| formula | space group | case | functional | work function Φ [eV] |
|---|---|---|---|---|
| Sc₃SiSe | P2₁/m | (001) slab, film thickness 15.1 Å | DFT (PBEsol) | 3.22 |
| Nb₃TiC₂N₂ | I4/mmm | (100) slab, film thickness 4.4 Å | DFT (PBEsol) | 3.25 |
| AgPt₄ | I4/m | (101) slab, film thickness 9.9 Å | hybrid DFT (HSE06) | 5.07 |
| NbP₂ | C2/m | (010) slab, film thickness 4.9 Å | DFT (PBEsol) | 4.39 |
| IrRhAl4 | - | (010) film, about 7 Å thick (on the ordered crystal's own axes), with Co for the outermost Al | DFT (PBEsol) | 4.75 |
| In2Al3P2As3 | C2 | (100) surface, 4.5 Å film | DFT (PBEsol) | 4.91 |
| Zn₂Ba₃Ge₄ | C2/m | (110) slab, film thickness 8.2 Å | vdW-DF3-opt2 | 3.16 |
| CuAgLa | C2/m | (110) slab, film thickness 7.7 Å | DFT (r2SCAN) | 2.34 |
| AuMoTi₂ | P4/mmm | (110) slab, film thickness 11.3 Å | mBEEF | 4.32 |
| PtCo₂Fe | - | (100) slab, t ≈ 7 Å, outermost Fe atoms replaced with Ru | HISS | 4.60 |
| Pd₂Sr₃Ge₄ | - | (110) slab, about 8 Å thick, orientation given in the ordered crystal's axes, with platinum in place of the outermost palladium | DFT (PBEsol) | 3.53 |
| CoTiSi₄ | R3̄m | (112̄0) slab, film thickness 7.2 Å | SCAN+rVV10 | 4.70 |
| CuSn4 | P4/nbm | (101) surface, 6.4 Å film | DFT (LDA) | 4.25 |
| Sn₂InNi₈ | Immm | (001) slab, film thickness 5.5 Å | DFT (r2SCAN) | 4.66 |
| SnAs | - | (100) slab, t ≈ 8 Å, outermost Sn atoms replaced with Pb | DFT (LDA) | 4.44 |
| RhFeSe₂ | P4̄m2 | 2D form, number of layers: 3 | r²SCAN-L | 4.07 |